First-principles data

* low-density a-InGaZnO4 (ρ = 5.24 g/cm³), O atom (bonded to 1 In and 2 Ga; to 1 In, 2 Ga and 1 Zn without the defect; 3.29 Å from the defect) at an O vacancy with one H 2.3 Å away (charge +1; as H on metal; the missing O was bonded to 1 In, 1 Ga and 1 Zn; the metals nearest to the vacant site are In at 2.1 Å, Zn at 2.4 Å, Ga at 3.3 Å, In at 3.5 Å and Zn at 3.7 Å): DFT-r2SCAN (remark: such values missed their lab check; a learned potential made the glass; includes a lasting rearrangement of the glass) nuclear quadrupole coupling constant C_Q of ¹⁷O 4.08 MHz, η (EFG) 0.50
* gallium zinc oxide (amorphous, 5 Ga per 1 Zn), O atom (bonded to 3 Ga; 3.99 Å from the defect) (the lower in coupling of 2 such) at interstitial H (charge +1; as a hydroxyl; nearest metals Ga at 2.3 Å, Ga at 2.4 Å, Ga at 2.5 Å, Ga at 2.6 Å and Ga at 3.4 Å): HSE06 on r2SCAN geometries (remark: such values missed their lab check; a learned potential made the glass; includes a lasting rearrangement of the glass) nuclear quadrupole coupling constant C_Q of ¹⁷O 4.97 MHz